Computed values

rock salt InP, substitutional Te on the In site, 1 in 27 by BLYP (remark: doubtful: it includes the strain energy of another functional's geometry) -> substitution energy 0.66 eV
LaCu2Al3 (P6/mmm, No. 191), substitutional Ag on the Cu site, 1 in 18 by r²SCAN+rVV10 -> substitution energy 0.30 eV
1T-PtSe2, substitutional Sn on the Pt site, 1 in 9 by r²SCAN+rVV10 (remark: doubtful: it includes the strain energy of another functional's geometry) -> substitution energy 0.00 eV
La8AsTe4S3 (R-3m), Br substituting for S, 1 in 6 by r²SCAN -> substitution energy 1.73 eV